formula  symmetry  case  method  average volume per atom [Å³/atom]
orthorhombic Ta₅Nb₃N₈  Amm2, no. 38  -  PBEsol  10.4
tetragonal CuAl₈  I4/mmm, no. 139  +1% isotropic strain within the (001) plane  r²SCAN+rVV10  15.5
tetragonal Y₃PdCd₂  P4/mmm, no. 123  -  PBEsol  23.4
orthorhombic PbH₃BrClF  Pnma, no. 62  -  rVV10  20.2